At the PBEsol+DMFT level, RhCoRu [Pmm2, No. 25] shows a largest long-lived d-shell local moment in the paramagnetic state of 0.654 μ_B, a maximum instantaneous local moment of a d shell of 1.631 μ_B and a quasi-particle mass in units of the bare band mass of 1.644.
At the HSE level, the (001) surface of ScGaO3 [C2/c] (5.3 Å film) shows a surface energy σ of 1.33 J/m^2.
According to GGA-PBEsol, Mn4Pt3Co2 [C2/m, No. 12] has a D_calc of 13.13 g/cm3, an average nearest-neighbor distance of 2.468 Å, a cell length a of 10.84 Å, a lattice constant b of 3.784 Å, a unit-cell parameter c of 5.923 Å and a lattice parameter β (conventional cell) of 106.0 deg.
At the HSE level, Sb at the Mo position in MoTaN [P4/nmm, No. 129] (1 in 8) shows a density of electronic states g(E) within roughly 0.4 eV on either side of the Fermi level of 0.193 states/eV per atom.
According to GGA-PBEsol, a neutral Al-on-Ag antisite (next to 6 Ag, 1 Al and 7 Mg) in AlAg4Mg3 [R-3m, No. 166] (32-atom cell) has a density of electronic states g(E) within roughly 0.4 eV on either side of the Fermi level of 0.251 states/eV per atom.
According to GGA-PBEsol, RhTiCoSe4 (010) [Cm, No. 8] (7.0 Å film) has a magnetic moment of 0.00 μ_B/atom.
According to HISS, a (110)-oriented slab of Ru2WSi (about 8 Å thick (on the ordered crystal's own axes)) has a density of electronic states g(E) within roughly 0.2 eV on either side of the Fermi level of 0.331 states/eV per atom.
At the HSE level, Zn2Cd5Se7 [R3m, No. 160] shows a calculated largest gap near E_F of 1.571 eV and a calculated gap between the highest occupied and lowest unoccupied levels of 1.571 eV.
According to r2SCAN+SOC, NiSrSi2 [R-3m, No. 166] has a density of electronic states g(E) within roughly 0.4 eV on either side of the Fermi level of 0.334 states/eV per atom.
According to SevenNet-0 (machine-learned potential), a neutral Sb vacancy in Cs2Li4AsSb [Pmm2] (32-atom cell, from the pure elements) has a ΔE_f of 2.37 eV.
According to rVV10, Sb at the Se position in 2H-TaSe2 [P6_3/mmc, No. 194] (2.78% Sb) (remark: doubtful: the cells may differ in a second way, such as a distortion that only some of them made, so their differences needn't come from the stated change) has a density of electronic states g(E) within roughly 0.4 eV on either side of the Fermi level of 0.656 states/eV per atom.
According to r2SCAN+SOC, MoW2Ge2Si4 (110) [I4mm, No. 107] (6.9 Å film) has a work function φ of 4.31 eV.
At the r2SCAN+rVV10 level, Ag at the Ti position in ilmenite-type TiZnO3 [R-3, No. 148] (1 in 8) shows a net spin magnetic moment per cell of 1 μ_B and a maximum site-projected spin moment of 0.375 μ_B.
At the r²SCAN level, Co3NbTi2 (001) [Imma, No. 74] (17.6 Å film) shows a surface energy σ of 2.49 J/m^2.
At the r2SCAN+rVV10 level, Ge at the Pb position in Ti3PbO7 [P2_1/m, No. 11] (1 in 4) (remark: doubtful: the cell isn't fully relaxed) shows a substitution energy of 0.82 eV.
At the PBEsol+D3(BJ) level, the neutral Mg vacancy (site 2 of 2) in CdMg2TeO6 [R3, No. 146] (40-atom cell) shows a net spin magnetic moment per cell of 1.992 μ_B and a maximum site-projected spin moment of 0.150 μ_B.
At the GGA-PBEsol level, the neutral F vacancy (site 1 of 6) in a sheet of Bi2ZnF12 (30-atom cell) (remark: doubtful) shows a work function φ of 8.29 eV.
According to HSE, a neutral P-on-As antisite (site 3 of 3) in In4PAs3 [Pm] (32-atom cell) has a calculated largest gap near E_F of 0.639 eV and a calculated gap between the highest occupied and lowest unoccupied levels of 0.639 eV.
According to GGA-PBEsol, Mo at the Nb position in Nb6Mg3O11 [P-3m1, No. 164] (1 in 12) (remark: doubtful) has a net spin magnetic moment per cell of 0.125 μ_B and a maximum site-projected spin moment of 0.069 μ_B.
According to PBEsol+DMFT, the neutral Bi vacancy (site 2 of 3) in TiFe3Bi3PbO12 [P1, No. 1] (40-atom cell) (remark: not the ground state) has a largest long-lived d-shell local moment in the paramagnetic state of 4.673 μ_B and a maximum instantaneous local moment of a d shell of 4.703 μ_B.
According to r2SCAN+SOC, Ba substituting for La (13-fold site) in La6CoTe2 [P31m] (1 in 18) (remark: doubtful: it includes the strain energy of another functional's geometry) has a substitution energy of 0.38 eV.
At the GGA-PBEsol level, S substituting for P (site 1 of 2) in YPSe [Cm] (1 in 10) shows a calculated gap between the highest occupied and lowest unoccupied levels of 0.000 eV.
According to WC, Sn4P5N3 [R3, No. 146] has a density of electronic states g(E) within roughly 0.4 eV on either side of the Fermi level of 0.251 states/eV per atom.
According to LDA, AgMg3Ca2 (10-10) [P6_3/mmc, No. 194] (10.5 Å film) (remark: doubtful: it includes the strain energy of another functional's geometry) has a surface energy σ of 0.74 J/m^2.
At the r2SCAN+rVV10 level, Ni2ZrSi2 (100) [I4/mmm, No. 139] (11.2 Å film) shows a surface energy σ of 2.68 J/m^2.
At the vdW-DF3-opt1 level, the (311) surface of La3Sb [Pm-3m] (8.9 Å film) shows a density of electronic states g(E) within roughly 0.2 eV on either side of the Fermi level of 1.361 states/eV per atom.
According to r²SCAN, a neutral Ge-on-Se antisite (site 3 of 3) in Sn2Ge3S2Se3 [Cm, No. 8] (30-atom cell, from the pure elements) (remark: doubtful: it includes the strain energy of another functional's geometry) has a ΔE_f of 1.58 eV.
According to MN12-L, RhKO2 [R-3m, No. 166] has a calculated largest gap near E_F of 2.438 eV and a calculated gap between the highest occupied and lowest unoccupied levels of 2.438 eV.
At the GGA-PBEsol level, Al2Ga3NP4 (010) [Cm, No. 8] (3.7 Å film) shows a surface energy σ of 0.68 J/m^2.
At the GGA-PBEsol level, In4TlI5 [Immm, No. 71] shows a lowest ω_opt(Γ) (< 0 if imaginary) of 16.20 cm-1.
At the r2SCAN+SOC level, the neutral C self-interstitial in Nb2Ta2HfC5 [C2/m, No. 12] (30-atom cell, from the pure elements) (remark: doubtful: it includes the strain energy of another functional's geometry) shows a ΔE_f of 5.02 eV.
At the HSE level, Sn substituting for Sb (site 2 of 5) in In4Ga4As3Sb5 [Pmm2] (1 in 10) (remark: doubtful: it includes the strain energy of another functional's geometry) shows a substitution energy of 0.88 eV.